Simulation summary

With r²SCAN, we obtain for CsBrF4 (C2/c) a c-axis hole effective mass of 4.5 m0 and a b-axis hole effective mass of 14 m0. Calculations on Ca(SH)Br (P63mc) with r2SCAN+rVV10 yield a hole effective mass in the ab plane of 2.1 m0 and a c-axis hole effective mass of 4.2 m0. With r²SCAN, we obtain for K5SbO5 (C2) a c-axis hole effective mass of 1.8 m0. With r²SCAN, we obtain for CsZnTiOF5 (Imma) a m_h* along a of 0.62 m0, a b-axis hole effective mass of 4.1 m0 and a c-axis hole effective mass of 14 m0.